First-principles data

At the r²SCAN level, an O atom (bonded to 2 In and 2 Zn; 3.88 Å from the defect) at an O vacancy (charge +2; the missing O was bonded to 2 In and 2 Zn; nearest metals Zn at 2.4 Å, In at 2.5 Å, Zn at 2.7 Å, In at 2.8 Å and Zn at 2.9 Å) in amorphous In-Zn oxide (In:Zn = 1:1) (remark: such values missed their lab check; a learned potential made the glass) shows a quadrupole coupling C_Q of ¹⁷O of -2.98 MHz and a field-gradient asymmetry η of 0.56.

At the r²SCAN level, a substitutional scandium impurity at the silicon site next to antisite carbon on the silicon sublattice (Sc(Si)–C(Si)) in 4H-CSi (P6_3mc) (4H host, defect of charge -1 at the Si site having 4 C atoms between 1.88 and 1.89 Å away) shows a Bader charge of C (one atom 3.1 Å from the defect's centre) of -2.01 e, a Bader charge of C (one atom 3.4 Å from the defect's centre) of -2.71 e, a Bader charge of Si (one atom 3.5 Å from the defect's centre) of 2.73 e, a Bader charge of C (one atom 3.5 Å from the defect's centre) of -2.65 e, a Bader charge of Si (one atom 3.9 Å from the defect's centre) of 2.70 e and a Bader charge of Si (mean over 2 atoms 4.0 Å from the defect's centre) of 2.71 e.

At the rev-vdW-DF2 level, the band of the symmetric N-H stretch of weakly hydrogen-bonded NH2 bonded to Hf and Si (the higher in wavenumber of 2 such; one mode per cell) at the reacting site before the step N-HfCl(NH2)2* + NH3 → N-Hf(NH2)3* + HCl (earlier: HfCl4 binds at N-H and loses Cl as HCl, then NH3 replaces the grafted group's Cl with NH2, releasing HCl (twice)) on β-Si3N4(0001) with 6.0 NH2 and 6.0 NH per nm² (1.5 nm² cell) (remark: not checked against measurements) shows an infrared intensity (per cell, field normal to the surface) of 0.0 km/mol.

According to HSE, O interstitial near the amorphous ZrO2/amorphous Al2O3 interface (a-ZrO2, 4.4 Å from interface 2, bonding 2 O + 1 Zr (charge +2) / 3 Zr (charge -2)) (remark: one site in one model; this method missed its lab check) has an isotropic O-17 hyperfine coupling of the atom with the most spin (charge state -1) of -45.1 MHz.

According to optB88-vdW//rev-vdW-DF2, AlH2F adsorbate on NiAl(100), Al-terminated (remark: the same calculation in rev-vdW-DF2 missed its lab check) has an adsorption energy (negative if bound) of -2.57 eV and a formation energy (against Al(s), HF(g) and H2(g)) of -3.24 eV.

At the PBE0-D3(BJ)/SMD//B3LYP-D4 level, the aqueous cleavage of the Si-O bond of Si(CH3)(OH)2-OSiH3 (a cluster model of a low-k organosilicate) by acetic acid (extra explicit waters: 3, etchant: 1 M, mechanism: associative) (remark: this method missed its lab check) shows a Gibbs energy barrier at 25 °C (largest rise from the reactants or any minimum reached first) of 85.1 kJ/mol and a log10 of the Eyring rate per bond in s⁻¹ (25 °C, 1 mol/L of etchant) of -2.1.

According to HSE06 at r2SCAN's lattice, a substitutional strontium impurity at the hafnium site next to a substitutional carbon impurity at the oxygen site (Sr(Hf)–C(O)) in o-HfO2 (Pca2_1) (charge -2, at a 4-fold site of O, C1 symmetry, local vibrational mode: the only one, an asymmetric Hf-C-Hf stretch) (remark: its lab check passed, but had no case like this) has a harmonic wavenumber of 901 cm-1.

At the r²SCAN level, holmium-doped Hf0.5Zr0.5O2 in the polar Pca2_1 phase, Ho on 12.5% of cation sites with compensating V_O on 3.12% of O sites (zero stress, one Hf14Zr14Ho4O62 special quasirandom structure (SQS)) (remark: not checked against measurements) shows a Hill bulk modulus of 202 GPa and a Hill shear modulus of 89 GPa.

According to rev-vdW-DF2, an ordered monolayer of the amine C6H7N (R-NH2 → RNH2*, R = phenyl) on bare wurtzite ZnO(10-10) (2-molecule cell, 3.98 molecules/nm²) (remark: this kind of calculation missed its lab check) has a monolayer thickness (from the uncoated surface's top atom to the molecules', not counting H) of 5.0 Å.

At the rev-vdW-DF2 level, the RuH2 adsorbate on the Al/Ru-terminated RuAl(110) facet (remark: some starts fell apart, so it may be short-lived) shows a net Bader charge on the adsorbate of -1.09 e, a work function change on adsorption (one adsorbate per 1.01 nm²) of -0.02 eV and a highest harmonic wavenumber of the adsorbate of 1423 cm-1.

At the rev-vdW-DF2 with HSE06 band edges level, interstitial P in ceria (CeO2) (Fm-3m) (with the pure elements as reservoirs) (remark: a lower state may be missing; an unsure finite-size correction; not checked against measurements) shows a formation energy with Fermi level in mid gap of 0.03 eV and a most stable charge with Fermi level in mid gap of 5 e.

At the r²SCAN level, Hf-substituted wurtzite Al0.75Sc0.25N (cation-site fraction 6.25%) with compensating cation vacancies (cation-site fraction 2.08%) ((0001) film, in-plane biaxial strain 0%, a single quasi-random Al32Sc12Hf3N48 configuration, best (lowest) unconstrained path found for reversing P in 48 f.u.) (remark: not checked against measurements) shows a switching barrier of 56.4 meV per formula unit.

At the RPBE on r2SCAN+rVV10 geometries level, a shorted thin-film capacitor of wurtzite-structured AlN(0001) with Ti-terminated TiN(111) as top and bottom electrodes (8 cation planes thick, rock-salt TiN strained to fit the film, abrupt single-domain model, with 1/3 N added for each outermost cation at its top interface, polarized away from the top interface) (remark: not checked against measurements; sensitive to spin in the reference capacitor) shows a shift of the top interface's electron barrier from the stoichiometric interface's of 0.73 eV.

According to DD-r2SCAN, hydrogen in an interstitial position next to a substitutional tungsten impurity at the hafnium site (H(i)–W(Hf)) in ordered Hf0.5Zr0.5O2 (Pc) (N↑ − N↓ equivalent to 0 μB at q = +3 and 1 μB at q = +2) (remark: the pair isn't bound at some charges) has a transition level above valence band (+3/+2) of 3.18 eV and a transition level below conduction band (+3/+2) of 3.15 eV.

According to r2SCAN+rVV10, a C atom (bonded to 3 H and N; C-N 1.45 Å; one of 4 alike) of intact adsorbed Sn(NMe2)4 on bare Al(111) (coverage 0.91 per nm²) (remark: partly dissociated, with a bond stretched by over 18%; at best metastable, as a reacted form is lower) has a shortest bond length C-H of 1.09 Å, a longest bond length C-H of 1.10 Å and a height above the adsorbate-free surface's top heavy atom of 5.4 Å.

At the HSE06 on r2SCAN geometries level, 4H-SiC (P63mc) with Mg on 6.25% of the Si sites (3.0×10²¹ cm⁻³) (periodic array of neutral dopants, site beside 4 C (quasi-cubic), at the undoped r2SCAN lattice, site symmetry 3m, no spin-orbit coupling) (remark: not checked against measurements) shows a calculated band gap of the undoped host of 3.137 eV.

At the r²SCAN level, Pt on Sc's site in ScAl7N8 (Cm) (an ordered alloy) (remark: the spin is unsure) shows a unpaired electrons (charge -3) of 0.0, a local moment on the Pt atom (charge +2, in its PAW sphere) of 0.41 μB, a local moment on the Pt atom (charge +1, in its PAW sphere) of 0.85 μB, a local moment on the Pt atom (charge 0, in its PAW sphere) of 1.37 μB, a local moment on the Pt atom (charge -1, in its PAW sphere) of 0.93 μB and a local moment on the Pt atom (charge -2, in its PAW sphere) of 0.48 μB.

At the r²SCAN level, an Ca atom inserted into amorphous Al3O3N (net charge +2, mean of per-cell minimum-energy sites) (remark: this method missed its lab check; a learned potential made the glass) shows a distance from Ca to its nearest atom of 2.25 Å.

According to DD-r2SCAN, C on Ge's site next to S on Ge's site in diamond-cubic Ge (Fd-3m) (in its lowest form at each charge) has a relaxation volume (charge 0) of -16.9 Å³, a slope of the formation energy with tensile biaxial strain in the (001) plane (charge 0) of 101 meV/%, a slope of the formation energy with tensile strain under uniaxial stress along [110] (charge 0, minimum over orientations) of -16 meV/% and a slope of the formation energy with tensile strain under uniaxial stress along [110] (charge 0, maximum over orientations) of 115 meV/%.

According to rev-vdW-DF2//r2SCAN+rVV10, the reaction I* + H* → HI(g) (recombinative desorption) at neighbouring atoms of two dimers in one row (Si-I and Ge-H) on otherwise clean 2×1-reconstructed Si(001) surface (A_cell = 2.36 nm²) (remark: not checked against measurements; a state with two lone dangling bonds may have a lower, spin-polarized form) has a reaction energy (to the separated products) of 1.99 eV.

At the ωB97M-V/SMD//B3LYP-D4 level, Ga-As bond breaking by HF(aq) in GaAs modeled as a Ga(OH)2(H2O)-AsH2 cluster (1 M etchant, 2 more waters treated explicitly, bond from the metal to the incoming group forms first) (remark: this method missed its lab check; includes the metal's uptake of water; the metal may hold too few waters) shows an electronic energy of the reactant complex relative to the separated reactants of -64.9 kJ/mol, an electronic energy of the first transition state relative to the separated reactants (Ga-F forms, Ga-O breaks and 2 H transfers) of -28.9 kJ/mol, an electronic energy of the first intermediate relative to the separated reactants (with the bond whole and a new group other than water on the metal) of -90.2 kJ/mol, an electronic energy of the second transition state relative to the separated reactants (3 H transfers) of -2.6 kJ/mol, an electronic energy of the second intermediate relative to the separated reactants (with the bond whole and a new group other than water on the metal) of -56.2 kJ/mol and an electronic energy of the third transition state relative to the separated reactants (Ga-As breaks) of -58.5 kJ/mol.

According to GGA-PBEsol, a vacancy next to a substitutional gallium impurity (Vac(Co)–Ga(Co)) in hcp Co (P6_3/mmc) (in the most stable geometry along its diffusion pathway) (remark: a rival form or path lies close; the same calculation in RPBE missed its lab check) has a relaxation volume of -1.3 Å³.

According to r2SCAN+rVV10//rev-vdW-DF2, the reaction Al(C2H5)(hfac)* → Al(C2H5)* + hfac* on Al/Cu-terminated η2-CuAl(001) (axes b < c < a) (hfac: hexafluoroacetylacetonate) (remark: this method puts whole depositions too far uphill) has a reaction energy (each species adsorbed separately) of 1.54 eV.

According to HSE, Mo on Ga's site in beta-Ga2O3 (C2/m) (charge +1, spin 1, on the Ga site with 6 O at a mean 2.00 Å, about C1 symmetry, nucleus: Ga with 6 O at 1.92 to 2.13 Å, 3.16 Å from the atom with the most spin) (remark: the isotropic part lacks core polarization) has an isotropic ⁶⁹Ga hyperfine coupling a of 47.3 MHz and an axial ⁶⁹Ga hyperfine coupling b (A∥ = a + 2b) of 1.24 MHz.